First-principles data

With LAK on r2SCAN geometries, we obtain for a Zn atom (bonded to 3 O; 1.56 Å from the defect) at an O vacancy (charge 0; the missing O was bonded to 1 In and 2 Zn; nearest metals Zn at 1.6 Å, In at 1.8 Å, Zn at 2.1 Å, Zn at 3.8 Å and In at 4.0 Å) in a-InGaZnO4 at a low density of 5.24 g/cm³ (remark: such values missed their lab check; a learned potential made the glass) a C_Q(⁶⁷Zn) of 26.5 MHz.